Simulation summary

crystal; functional; result
gas-phase reaction GaCp → Ga + Cp; PBE0-D3(BJ); "d_reactant(Ga-C), leaving ligand 2.418 Å; total Wiberg-Mayer bond order to the dissociating ligand 1.29; atoms-in-molecules (AIM) charge on the leaving ligand in the reactant -0.50 e; electronic bond dissociation energy without fragment relaxation 381 kJ/mol"
the gas-phase reaction GaMe2I → GaMeI + Me; PBE0-D3(BJ); "d_reactant(Ga-C), leaving ligand 1.946 Å; total Wiberg-Mayer bond order to the dissociating ligand 0.89; relaxed force constant of the cleaved bond, before cleavage 239 N/m; atoms-in-molecules (AIM) charge on the leaving ligand in the reactant -0.37 e; electronic bond dissociation energy without fragment relaxation 345 kJ/mol"
gas-phase reaction GaH2(iBu) → GaH2 + iBu; PBE0-D3(BJ); "d_reactant(Ga-C), leaving ligand 1.965 Å; total Wiberg-Mayer bond order to the dissociating ligand 0.91; relaxed force constant of the cleaved bond, before cleavage 223 N/m; atoms-in-molecules (AIM) charge on the leaving ligand in the reactant -0.39 e; electronic bond dissociation energy without fragment relaxation 342 kJ/mol"
gas-phase reaction GaEt3(CO) → GaEt3 + CO; PBE0-D3(BJ); "d_reactant(Ga-C), leaving ligand 2.381 Å; total Wiberg-Mayer bond order to the dissociating ligand 0.40; relaxed force constant of the cleaved bond, before cleavage 11 N/m; atoms-in-molecules (AIM) charge on the leaving ligand in the reactant 0.02 e; electronic bond dissociation energy without fragment relaxation 32 kJ/mol"